Calculated properties

Ga4Ir3Ru (space group Pmmm) by r2SCAN meta-GGA → formation enthalpy -0.5 eV/atom
C8H8N2Br2 (space group C2/m) by r2SCAN+rVV10 → formation enthalpy 0.0 eV/atom
In9Pd4Ca11 (space group Cmmm) by r2SCAN meta-GGA → formation enthalpy -0.6 eV/atom
In3CrLa3Ge2 (space group P-62m) by r2SCAN meta-GGA → formation enthalpy -0.7 eV/atom
Ta3Y2Ge4 (space group P21/c) by r2SCAN meta-GGA → formation enthalpy -0.7 eV/atom
AlFe5Ti4 (space group P4/mmm) by r2SCAN meta-GGA → formation enthalpy -0.2 eV/atom
YbFe6Ga6 (space group Immm) by r2SCAN meta-GGA → formation enthalpy -0.2 eV/atom
Ho2LaRb3Se6 (space group C2/m) by r2SCAN+rVV10 → formation enthalpy -2.0 eV/atom
MnPdCu14 (space group Amm2) by r2SCAN meta-GGA → formation enthalpy 0.0 eV/atom
ZnAgLi2F8 (space group Cmmm) by r2SCAN meta-GGA → formation enthalpy -2.1 eV/atom
ordered GaSe0.75S0.25 (space group P63mc) by r2SCAN+rVV10 → formation enthalpy -0.7 eV/atom
Ba5SrCa2 (space group Cmcm) by r2SCAN meta-GGA → formation enthalpy 0.0 eV/atom